Simulation summary

formula & symmetry & case & theory & magnetic moment per atom [μ_B/atom] & observed \\
\hline
GdY$_3$Sc$_4$O$_{12}$ & Pm & - & HISS & 0.35 & - \\
hexagonal CsNiF$_3$ & - & spins alternating (0001) planes & PBEsol+SOC & 0.00 & CsNiF3 (phase not stated): saturation moment per atom = 0.12 μB (4.2 K, not the form ordering near 2.7 K) \\